Al2NiCu (Fm-3m) was studied in PBE, where its D_calc equals 5.783 g cm⁻³, its avg. NN distance rNN equals 2.542 Å, its lattice parameter along the a axis equals 5.871 Å and its mean distance d_avg of the 12 nearest atoms from the Al site equals 2.673 Å. PbC3O8 (Cmmm) was studied in PBE, where its D_calc equals 4.950 g cm⁻³, its avg. NN distance rNN equals 1.570 Å, its lattice parameter along the a axis equals 4.871 Å, its unit-cell edge length b equals 6.229 Å, its lattice parameter c equals 8.209 Å and its mean distance d_avg of the 6 nearest atoms from the C site equals 1.843 Å. Within PBE, Fe3Pt2Mn3 (P-4m2) (remark: not the ground state) is found to have a D_calc of 10.97 g cm⁻³, an avg. NN distance rNN of 2.641 Å, a lattice parameter along the a axis of 3.867 Å, a lattice parameter c of 7.316 Å and a mean distance d_avg of the 12 nearest atoms from the Mn site of 2.693 Å. CsLuHf2O6 (Pmm2) was studied in PBEsol, where its D_calc equals 8.577 g cm⁻³, its avg. NN distance rNN equals 2.093 Å, its lattice parameter along the a axis equals 3.684 Å, its unit-cell edge length b equals 7.892 Å, its lattice parameter c equals 5.066 Å and its mean distance d_avg of the 20 nearest atoms from the Cs site equals 3.413 Å.